Calculated properties

a-SiO2 (4.1 OH/nm²), MoO2Br2 adsorbed on a full inhibitor layer of (dimethylamino)trimethylsilane (bound by SiMe3(NMe2) + H* → SiC3H9* + C2H7N; 2.8 per nm²), less one molecule per cell,, 1.45 nm² supercell / ωB97M-V//r2SCAN+rVV10 (remark: not checked against measurements; one patch of a glass that a learned potential made; the slab has a lower form) / molecular ΔE_ads (negative for binding) -0.57 eV
bare Ru(0001), H2O adsorbed on a full inhibitor layer of 3-hexyne (bound by hexyne → C6H9* + ½ H2; 3.2 per nm²), 1.57 nm² cell / r2SCAN+rVV10 (remark: this method missed its lab check on layers' densities and losses) / molecular ΔE_ads (negative for binding) -0.39 eV
bare Mo(110), tricarbonyl(trimethylenemethane)ruthenium adsorbed on a full inhibitor layer of pyridine (bound by pyridine → C5H4N* + ½ H2; 4.6 per nm²), less one molecule per cell,, 1.54 nm² cell / optB88-vdW//r2SCAN+rVV10 (remark: not checked against measurements) / molecular ΔE_ads (negative for binding) -0.64 eV
a-Al2O3 (7.2 OH/nm²), tricarbonyl(cycloheptatriene)molybdenum adsorbed on a full inhibitor layer of aniline (bound by aniline + OH* → C6H6N* + H2O; 4.5 per nm²), 1.11 nm² supercell / r2SCAN+rVV10 (remark: not checked against measurements; one patch of a glass that a learned potential made; the slab has a lower form) / molecular ΔE_ads (negative for binding) -0.59 eV
amorphous Si3N4 with 4.3×10¹⁴ cm⁻² NH2 and 4.3×10¹⁴ cm⁻² NH, bis(ethylcyclopentadienyl)ruthenium adsorbed on a full inhibitor layer of butyltrihydroxysilane (bound by Si(nBu)(OH)3 + NH2* → SiC4H11O3* + NH3; 3.4 per nm²), less one molecule per cell,, 1.16 nm² supercell / ωB97M-V//r2SCAN+rVV10 (remark: not checked against measurements; one patch of a glass that a learned potential made; the reference layer relaxed to a lower form; the slab has a lower form) / molecular ΔE_ads (negative for binding) -1.42 eV
bare W(110), hexafluoroacetylacetone (enol) adsorbed, 1.13 nm² cell / RPBE//r2SCAN+rVV10 (remark: not checked against measurements) / molecular ΔE_ads (negative for binding) -1.11 eV